DFT results

compound & system & method & remark & gas-phase electronic part of the Gibbs energy barrier at 25 °C [kJ/mol] & continuum solvation part of the Gibbs energy barrier at 25 °C [kJ/mol] & zero-point part of the Gibbs energy barrier at 25 °C [kJ/mol] & thermal enthalpy part of the Gibbs energy barrier at 25 °C [kJ/mol] & entropic (-TΔS) part of the Gibbs energy barrier at 25 °C [kJ/mol] \\
\hline
splitting of Zn(OH)(H$_2$O)$_2$-OIn(OH)$_2$(H$_2$O) at the Zn-O linkage by aqueous HCl etchant (cluster model for IGZO, ITO and other In, Ga, Zn or Sn oxides) & 1 M pre-complexed etchant, +3 explicit H2O, new metal-ligand bond forms first & ωB97M-V/SMD//B3LYP-D4 & this method missed its lab check; the metal has fewer neighbors than in many solids, so may react far more easily than its film; the metal may hold too few waters; ωB97M-V's barriers on metals are below measured ones; forms with a further bridge, which can be much lower, were left out & 15.0 & 15.0 & -3.1 & -1.2 & 2.1 \\
the aqueous cleavage of the Si-Si bond of Si(OH)-Si across the dimer of a nine-atom cage cut from Si(100) and capped with H (a cluster model of silicon) by F⁻ & 3 further explicit waters, etchant at 1 mol/L, associative path & ωB97M-V/SMD//B3LYP-D4 & this method missed its lab check & -30.2 & 38.8 & 6.8 & -1.4 & 58.9 \\
aqueous reaction Si(NHSiH$_3$)F$_2$-NHSiH$_3$ + HF + H$_3$O⁺ (Si–N cleavage, silicon nitride cluster model) & associative route in 1 M pre-associated etchant with 3 extra explicit solvent waters & ωB97M-V/SMD//B3LYP-D4 & this method missed its lab check; ωB97M-V's Si-N barriers are far below those from measured etch rates & 98.1 & -32.5 & -9.1 & 0.9 & -4.2 \\
the aqueous cleavage of the Si-Si bond of Si(SiH3)(OH)2-SiH3 (a cluster model of silicon) by water (helped by ethylenediamine) & 3 further explicit waters, etchant at 1 mol/L, associative path & ωB97M-V/SMD//B3LYP-D4 & this method missed its lab check & -5.8 & -11.6 & 10.9 & -4.3 & 63.3 \\
aqueous cleavage of the Si-Si bond of Si(OSiH3)2(SiH3)-SiH3 (a cluster model of silicon under its native oxide) by F⁻ & with 3 extra explicit water molecules and 1 M etchant, via an associative route & ωB97M-V/SMD//B3LYP-D4 & this method missed its lab check; rough, as its top isn't a saddle & -23.2 & 37.9 & 4.2 & -0.2 & 53.3 \\
aqueous Si(OSiH$_3$)$_2$(OH)-OSiH$_3$ + NH$_3$ reaction (Si–O cleavage, SiO$_2$ cluster model) & with 3 extra explicit water molecules and 1 M etchant, via an associative route & ωB97M-V/SMD//B3LYP-D4 & this method missed its lab check & -6.9 & 31.1 & 15.4 & -12.5 & 86.1 \\
H$_3$PO$_4$-assisted hydrolysis of the Si–N bond in the silicon nitride cluster model Si(NH$_2$)$_3$-NHSiH$_3$ in aqueous solution & with 3 extra explicit water molecules and 1 M etchant, via an associative route & ωB97M-V/SMD//B3LYP-D4 & this method missed its lab check; probably overstates the barrier, as another protonated group would leave first; ωB97M-V's Si-N barriers are far below those from measured etch rates & 73.1 & 31.6 & -19.6 & 2.3 & -7.5 \\
the aqueous cleavage of the Si-O bond of Si(CH3)3-OSi(OH)3 (a cluster model of a silylated oxide or low-k film) by HF with HCl & 3 further explicit waters, etchant at 1 mol/L, its parts already together, direct path with no adduct & ωB97M-V/SMD//B3LYP-D4 & this method missed its lab check & 32.7 & -13.5 & 11.5 & 0.0 & 56.7 \\
Ge-Ge bond-breaking attack of HF$_2$⁻(aq) on the Ge(GeH$_3$)(OH)$_2$-GeH$_3$ cluster model of germanium & with 3 extra explicit water molecules and 1 M etchant, via an associative route & ωB97M-V/SMD//B3LYP-D4 & this method missed its lab check; a lower path may exist; ωB97M-V's barriers for Ge and SiGe are far above those from measured etch rates & -21.1 & 91.5 & 7.2 & 1.5 & 51.7 \\
the aqueous cleavage of the Si-N bond of Si(NH2)2F-NHSiH3 (a cluster model of silicon nitride) by water & 3 further explicit waters, in pure water, associative path & ωB97M-V/SMD//B3LYP-D4 & this method missed its lab check; ωB97M-V's Si-N barriers are far below those from measured etch rates & 8.7 & -4.4 & 6.4 & -9.0 & 62.6 \\
the aqueous cleavage of the Si-O bond of Si(OSiH3)(OH)2-OSiH3 (a cluster model of SiO2) by HO2⁻ (keeping its O-O bond) & 3 further explicit waters, etchant at 1 mol/L, associative path & ωB97M-V/SMD//B3LYP-D4 & this method missed its lab check & 40.6 & 17.3 & 0.6 & -4.8 & 12.3 \\
the aqueous cleavage of the Si-O bond of Si(OSiH3)2(CH3)-OSiH3 (a cluster model of a low-k organosilicate) by H2O2 (keeping its O-O bond) & 3 further explicit waters, etchant at 1 mol/L, associative path & ωB97M-V/SMD//B3LYP-D4 & this method missed its lab check & -16.3 & 48.0 & 13.3 & -7.4 & 73.2 \\
aqueous oxidation of the Si-Si bond of Si(SiH3)(CH3)(OH)-SiH3 (a cluster model of silicon with carbon) by peracetic acid & stepwise oxidative pathway, 1 M etchant, 3 added explicit waters & ωB97M-V/SMD//B3LYP-D4 & this method missed its lab check & 26.6 & 13.0 & 3.8 & -2.5 & 60.1 \\
H2NCH2CH2NH2-assisted aqueous reaction SiF$_3$-N(SiH$_3$)$_2$ + H2O (Si–N cleavage, silicon nitride cluster model) & with 3 extra explicit water molecules and 1 M etchant, via an associative route & ωB97M-V/SMD//B3LYP-D4 & this method missed its lab check; ωB97M-V's Si-N barriers are far below those from measured etch rates & 118.6 & -71.5 & -8.6 & -4.3 & 12.7 \\
aqueous-phase Si–C scission by F⁻ in the Si(OH)$_3$-CH$_2$SiH$_3$ cluster model of SiC or SiCO & 1 further explicit water, etchant at 1 mol/L, associative path & ωB97M-V/SMD//B3LYP-D4 & this method missed its lab check; B3LYP-D4 and ωB97M-V disagree, so the saddle may be misplaced; with so few waters the separated reactants lie too high, so the etchant seems too reactive & 52.9 & 59.0 & -7.8 & 1.0 & -1.6 \\
aqueous oxidation of the Si-H bond of Si(OSiH3)2(SiH3)-H (a cluster model of silicon's native oxide) by H2O2 & stepwise oxidative pathway, 1 M etchant, 3 added explicit waters & ωB97M-V/SMD//B3LYP-D4 & this method missed its lab check & 51.2 & 11.4 & -2.5 & -2.8 & 60.0 \\